AlN(0001) bearing 0.75 F per topmost Al, etch step *AlF + HCl(g) → *AlF-Cl + H (on 1 N), where Cl is shared with Al (HCl splitting its H-Cl bond), at a site with one Al that starts bonded to F at 1.67, N at 1.91, N at 1.93 and N at 1.93 Å, 1.00 nm² cell
functional: r2SCAN+rVV10
remark: other bonds change too; the polar slab has an unscreened field; the product isn't quite the equation's
zero-point correction to the reaction energy (from the separated reactants to the product): 0.13 eV

(110) surface of silicon with every outermost atom terminated by a single hydrogen atom, etch step Cl2(g) → Cl (held as an anion, near the surface but with no covalent bond to it) + Cl (on the site's neighbour Si), with the surface's Si-Si parted, and Si-H formed (the first reaction of Cl2 near the Si-Si chain bond of (*Si)(*SiH)2SiH), simulation box with 1.25 nm² in-plane area
functional: r2SCAN+rVV10
remark: the path was followed in a higher electronic state
zero-point correction to the reaction energy (from the separated reactants to the product): -0.03 eV

bare ZrN(100), etch step *Zr + *NH2 + HBr(g) → *Zr-Br + NH3(g) (HBr turning NH2 into NH3; once the site has reacted with 2 HBr), 1.36 nm² cell
functional: r2SCAN+rVV10
remark: other bonds change too
zero-point correction to the reaction energy (from the separated reactants to the separated products): 0.08 eV

amorphous Ta2O5 with 4.7 OH per nm², reaction O-Hf(NMe2)3* + H2O → O-Hf(NMe2)2(OH)* + HNMe2 (co-reactant's ligand exchange; following O-H* + Hf(NMe2)4 → O-Hf(NMe2)3* + HNMe2; the grafted Hf is bonded to one O and one OH of the surface), 1.27 nm² cell
functional: r2SCAN+rVV10
remark: one patch of a glass that a learned potential made; other bonds change too; the starting surface has a lower form
zero-point correction to the reaction energy (from the separated reactants to the separated products): 0.14 eV

HfSiO$_4$ in non-crystalline form, reaction Hf-O + HBr → Hf-Br + H-O of one molecule with one Hf-O bond, for a single site chosen for its low-energy transition state, bond length 2.01 Å, the Hf under attack bound to 6 O and the departing O to 1 Si and 1 Hf at 103° to that bond
functional: r2SCAN+rVV10
remark: a learned potential made the glass; other bonds change too; the molecule falls apart with no barrier; the attacked bond doesn't fully break
zero-point correction to the reaction energy (from the free gas and the empty glass): 0.15 eV

alpha-cristobalite SiO$_2$ (101) surface, single silanol coverage 4.9 /nm², reaction O-Zr(NMe2)3* + OH → O-Zr(NMe2)2(OH)* + NMe2 (ligand's substitution by a radical; following O-H* + Zr(NMe2)4 → O-Zr(NMe2)3* + HNMe2; the grafted Zr is bonded to one O and one OH of the surface), slab model with a 1.63 nm² lateral cell
functional: r2SCAN+rVV10
remark: the starting surface has a lower form
zero-point correction to the reaction energy (from the separated reactants to the separated products): 0.00 eV

otherwise adsorbate-free GaN(10$\bar{1}$0) surface, reaction GaCl3(g) + NH2* → NH(GaCl2)* + HCl(g) (exchange with a surface group; the two bonds swap partners) at a surface Ga atom, neighbouring N atom carrying H, lateral cell area 1.32 nm²
functional: r2SCAN+rVV10
remark: other bonds change too
zero-point correction to the reaction energy (from the separated reactants to the separated products): -0.13 eV

hydroxylated wurtzite ZnO(0001), with 5.6 bridging OH per nm², reaction O-H* + InCl3 → O-InCl2* + HCl (first ligand exchange), 1.08 nm² cell
functional: r2SCAN+rVV10
remark: the polar slab has an unscreened field
zero-point correction to the reaction energy (from the separated reactants to the separated products): -0.10 eV

β-Si$_3$N$_4$(0001) terminated with 6.0 NH$_2$/nm² and 6.0 NH/nm², etch step F2(g) → 2 F (near the surface, with no covalent bond to it), with none of the surface's bonds parted, where those two aren't free atoms, but lie 2.0 Å apart as the molecule's anion (the first reaction of F2 near the Si-N back bond of (*N)2SiF2; once the site has reacted with 1 HF; the site also has a dative bond to *NH2), periodic surface cell, 1.50 nm² in area
functional: r2SCAN+rVV10
remark: its electronic state is in doubt; the gas has taken charge in one state, which semilocal DFT tends to put too low
zero-point correction to the reaction energy (from the separated reactants to the product): -0.04 eV

amorphous Zn2SiO4, reaction Zn-O + HCl → Zn-Cl + H-O of one molecule with one Zn-O bond, at one 1.87 Å bond picked as typical, with the attacked Zn bonded to 4 O, and the leaving O to 1 Si and 2 Zn at angles of 111° and 127° to the bond
functional: r2SCAN+rVV10
remark: a learned potential made the glass; other bonds change too; the molecule falls apart with no barrier; the attacked bond doesn't fully break; includes a lasting rearrangement of the glass
zero-point correction to the reaction energy (from the free gas and the empty glass): 0.10 eV

LiF(100), ligand transfer F* + Hhfac → hfac* + HF, which hands hfac to a top Li atom (originally bonded to 5 F), 1.18 nm² cell
functional: r2SCAN+rVV10
remark: the product has a lower form
zero-point correction to the reaction energy (from the separated reactants to the separated products): -0.09 eV

bare TiN(100), reaction CoCp2 → Co(C5H5)* + C5H5* (dissociative adsorption), 1.16 nm² cell
functional: r2SCAN+rVV10
zero-point correction to the reaction energy (from the separated reactants to the product): 0.00 eV

clean diamond(100)-(2×1) surface with symmetric dimers, etch step F2(g) → 2 F (each on 1 C) (F2 breaking its F-F bond), simulation box with 1.01 nm² in-plane area
functional: r2SCAN+rVV10
remark: r2SCAN+rVV10's magnetism here may be an artefact
zero-point correction to the reaction energy (from the separated reactants to the product): 0.11 eV

clean GaSb(110) surface, etch step SF4(g) → F (on 1 Ga) + SF3 (on 1 Sb) (SF4 breaking its S-F bond), simulation box with 1.58 nm² in-plane area
functional: r2SCAN+rVV10
zero-point correction to the reaction energy (from the separated reactants to the product): -0.01 eV

In$_2$O$_3$ in non-crystalline form, reaction In-O + HBr → In-Br + H-O of one molecule with one In-O bond, single representative site, r(In–O) = 2.19 Å, 6 O on the attacked In, 4 In on the leaving O, angles to the bond 97°/98°/99°
functional: r2SCAN+rVV10
remark: a learned potential made the glass; other bonds change too; the molecule falls apart with no barrier
zero-point correction to the reaction energy (from the free gas and the empty glass): 0.17 eV

bare hexagonal La2O3(0001), etch step Cl2(g) → Cl (on 1 La) + Cl (on 2 La and 1 O) (Cl2 breaking its Cl-Cl bond), 1.20 nm² cell
functional: r2SCAN+rVV10
remark: the molecule's bond ends only stretched, and its full parting wasn't followed
zero-point correction to the reaction energy (from the separated reactants to the product): 0.04 eV